First-principles data

Within DFT (PBEsol), TiPd4 intermetallic (No. 87) is found to have a N(E) within ~0.2 eV of EF of 1.000 states/eV per atom, a GH of 66.05 GPa, an E_VRH of 178.6 GPa, a C11 of 276.6 GPa, a C12 of 145.5 GPa and a C13 of 178.6 GPa.

Within GW (G0W0@r2SCAN), the hafnium zirconium titanium selenide HfZr2TiSe8 (No. 156) is found to have a theoretical largest eigenvalue gap in the neighborhood of the Fermi level of 0.702 eV and a theoretical occupied-unoccupied gap of 0.702 eV.

Within GAM, a (100)-oriented surface of Cu2CsCl2I (No. 11) (film thickness 14.1 Å) (remark: doubtful: it includes the strain energy of another functional's geometry) is found to have a surface energy γ of 0.13 J m⁻².

A (110)-oriented surface of HgAg2GeS2Se2 (No. 42) (film thickness 11.5 Å) was studied in r2SCAN meta-GGA, where its surface energy γ equals 0.42 J m⁻².

Pt_{Ni} in a sheet of tin nickel fluoride Sn2NiF6 (1 of 4 replaced) was studied in r2SCAN+rVV10, where its net spin magnetisation per cell equals 8 μ_B and its highest spin magnetic moment among all atomic sites equals 1.752 μ_B.

Within r2SCAN+rVV10, a (100)-oriented surface of Co5NiAl6 intermetallic (No. 10) (film thickness 6.0 Å) is found to have a work function Φ of 4.96 eV.

A neutral Ge-on-Sn antisite in SnGe11 (R3) (48-atom cell) was studied in DFT (PBEsol), where its N(E) within ~0.4 eV of EF equals 0.077 states/eV per atom.

Within HSE12, a (11-20)-oriented surface of magnesium lanthanum tin oxide MgLa2SnO6 (No. 148) (film thickness 11.4 Å) is found to have an IP of 7.19 eV.

Within DFT (PBEsol), a neutral He interstitial in Pd4CuGaAs (P4/mmm) (28-atom cell) is found to have a N(E) within ~0.4 eV of EF of 0.381 states/eV per atom.

Neutral Pd_{i} in PdPtTeSe3 (No. 7) (supercell size: 24 atoms, reference: pure elements) was studied in HSE06 hybrid DFT (remark: doubtful: it includes the strain energy of another functional's geometry), where its E_form equals 1.08 eV.

Within HISS, neutral Al_{In} in copper indium aluminum oxide CuInAl4O8 (No. 216) (56-atom simulation cell) is found to have a theoretical occupied-unoccupied gap of 2.553 eV.

Neutral V_{Ge} (next to 4 Si) in SnSi2Ge3 (No. 186) (supercell size: 36 atoms, reference: pure elements) was studied in r2SCAN meta-GGA, where its E_form equals 2.87 eV.

A (110)-oriented surface of barium gallium silicide Ba3Ga4Si2 (No. 12) (film thickness 8.1 Å) was studied in r2SCAN meta-GGA, where its avg. NN distance rNN equals 2.728 angstrom, its slab thickness d between the centres of the outermost atoms equals 7.136 angstrom and its separation of the closest pair of atoms equals 2.352 angstrom.

Within r2SCAN+rVV10, neutral V_{As} in Al4AsSb3 (No. 121) (supercell size: 32 atoms, reference: pure elements) is found to have an E_form of 4.24 eV.

Within HSE06 hybrid DFT, S substituting for Sb (site 3 of 3) in In6AsSb5 (P-1) (1 in 10) is found to have a N(E) within ~0.4 eV of EF of 0.425 states/eV per atom.

Within r2SCAN meta-GGA, neutral Cu_{Pt} (next to 2 Cu and 10 Pt) in Pt3Cu intermetallic (No. 65) (32-atom simulation cell) is found to have a N(E) within ~0.4 eV of EF of 0.871 states/eV per atom.

Within DFT (PBEsol), Mn2Fe2Co3 (Imm2) (remark: doubtful) is found to have a unit-cell parameter a of 2.433 angstrom, a lattice constant b of 3.463 angstrom, a lattice parameter c of 17.04 angstrom, a D_calc of 9.213 g/cm^3, an avg. NN distance rNN of 2.409 angstrom and a separation of the closest pair of atoms of 2.383 angstrom.

Within r2SCAN meta-GGA, the calcium platinum palladium germanide Ca2Pt3PdGe4 (No. 21) is found to have a N(E) within ~0.4 eV of EF of 0.436 states/eV per atom.

Within HSE06 hybrid DFT, Zr_{Ti} in Ti2Mo intermetallic (No. 139) (1 of 18 replaced) is found to have a N(E) within ~0.4 eV of EF of 0.879 states/eV per atom.

V14PdIr intermetallic (No. 221) was studied in HSE06 hybrid DFT, where its formation energy equals -0.22 eV atom⁻¹.

Within HSE06 hybrid DFT, the (11-20) surface of NiAuAgIn2 (P3m1) (8.8 Å film) (remark: doubtful: it includes the strain energy of another functional's geometry) is found to have a surface energy γ of 0.85 J m⁻².

Within r2SCAN meta-GGA, the barium bismuth antimonide Ba2BiSb3 (No. 12) (remark: doubtful: this method may have relaxed the cell to another structure than the given one) is found to have an enthalpy of mixing ΔH_mix from the Fd-3m end members BaBi2 and BaSb2 of -2.831 meV atom⁻¹.

the zirconium aluminum phosphide Zr6Al2P (No. 189) was studied in DFT (PBEsol), where its B0 equals 119 GPa.

Within r2SCAN meta-GGA, AlB2-type CrB2 is found to have a unit-cell parameter a of 2.981 angstrom and a lattice parameter c of 3.055 angstrom. In the lab, CrB2 (P6/mmm) shows a = 2.969, c = 3.066 Å (θ, AlB2 type).